First-principles data

| Crystal | Space group | System | Functional | Result |
|---|---|---|---|---|
| tetragonal CaTaGe | No. 129 | - | HSE | N(E) within ~0.4 eV of EF 0.444 states/eV per atom |
| tetragonal Ba2RuRhGe2 | No. 115 | platinum substitutional on rhodium, substituted fraction x = 1/4 | SG4 | N(E) within ~0.4 eV of EF 0.599 states/eV per atom |
| monoclinic MoReS3Te | No. 6 | - | r2SCAN+D3(BJ) | N(E) within ~0.4 eV of EF 0.568 states/eV per atom |
| Na3HgF6 | R3 | neutral Cu interstitial, 30-atom cell | GGA-PBEsol | N(E) within ~0.4 eV of EF 0.152 states/eV per atom; spin polarisation in the vicinity of the Fermi level -17.14 %; M_tot per cell 2 Bohr magnetons; largest atomic spin magnetic moment 1.070 Bohr magnetons |
| orthorhombic SrPd2As2P2 | No. 71 | - | OFR2 | N(E) within ~0.4 eV of EF 0.282 states/eV per atom |
| monoclinic Hf3ZrC3N | No. 8 | neutral missing carbon atom (site 3 of 6), 48 atoms per supercell | HSE12 | N(E) within ~0.4 eV of EF 0.143 states/eV per atom |
| rhombohedral Ba6RuOsN6O | No. 146 | - | DFT-LDA | N(E) within ~0.4 eV of EF 0.702 states/eV per atom; largest atomic spin magnetic moment 0.001 Bohr magnetons |
| V6Al2C | Immm | neutral Al vacancy, 36-atom cell | HSE | N(E) within ~0.4 eV of EF 0.409 states/eV per atom |
| TaNi5 | Cmmm | Hf substituting for Ta, 1 in 6 | r2SCAN+SOC | N(E) within ~0.4 eV of EF 0.905 states/eV per atom |
| tetragonal WMnPd14 | No. 123 | neutral missing palladium atom (site 3 of 5), 32 atoms per supercell | GGA-PBEsol | N(E) within ~0.4 eV of EF 1.099 states/eV per atom; spin polarisation in the vicinity of the Fermi level 1.90 %; M_tot per cell 8.526 Bohr magnetons; largest atomic spin magnetic moment 3.859 Bohr magnetons |
| trigonal ordered Hf0.5Zr1.5AlC | No. 156 | - | optB88-vdW | N(E) within ~0.4 eV of EF 0.381 states/eV per atom |
| orthorhombic SrPdIn | No. 62 | platinum substitutional on palladium, substituted fraction x = 1/8 | HSE | N(E) within ~0.4 eV of EF 0.438 states/eV per atom |
| HfTaSnS6 | P3m1 | - | rMS-RPBEl | N(E) within ~0.4 eV of EF 0.228 states/eV per atom |
| rhombohedral CaLaFe2O6 | No. 155 | neutral antisite lanthanum on the calcium sublattice, 40 atoms per supercell | r2SCAN+rVV10 | N(E) within ~0.4 eV of EF 0.248 states/eV per atom; spin polarisation in the vicinity of the Fermi level -14.03 %; M_tot per cell 34.92 Bohr magnetons; largest atomic spin magnetic moment 3.640 Bohr magnetons |
| orthorhombic LaYbO3 | No. 62 | - | HSE | N(E) within ~0.4 eV of EF 0.453 states/eV per atom |
| cubic Ca2RhPd | No. 225 | neutral missing calcium atom, 32 atoms per supercell | GGA-PBEsol | N(E) within ~0.4 eV of EF 0.402 states/eV per atom |
| MoP2 | Cmc21 | Sb substituting for Mo, 1 in 12 | HSE | N(E) within ~0.4 eV of EF 0.161 states/eV per atom |
| La6In2NF | Fm-3m | Pb substituting for In, 1 in 8 | r2SCAN+SOC | N(E) within ~0.4 eV of EF 0.732 states/eV per atom |
| VW | Fd-3m | neutral V-on-W antisite, 32-atom cell | r2SCAN+SOC | N(E) within ~0.4 eV of EF 1.023 states/eV per atom |
| tetragonal PdCuZn2 | No. 123 | indium substitutional on palladium, substituted fraction x = 1/8 | r2SCAN+D3(BJ)-ATM | N(E) within ~0.4 eV of EF 0.284 states/eV per atom |
| tetragonal MgZrGa2 | No. 123 | - | r2SCAN+D3(BJ)-ATM | N(E) within ~0.4 eV of EF 0.290 states/eV per atom |
| rhombohedral CoCu4Al2 | No. 166 | iron substitutional on copper (next to 12 Cu), with 25% iron | r²SCAN | N(E) within ~0.4 eV of EF 0.509 states/eV per atom; spin polarisation in the vicinity of the Fermi level -43.57 %; M_tot per cell 4.275 Bohr magnetons; largest atomic spin magnetic moment 3.040 Bohr magnetons |
| orthorhombic CaCu2In | No. 51 | - | HSE | N(E) within ~0.4 eV of EF 0.305 states/eV per atom |
| Nb2W2STe7 | P3m1 | Cl substituting for S, 1 in 4 | OFR2 | N(E) within ~0.4 eV of EF 0.511 states/eV per atom |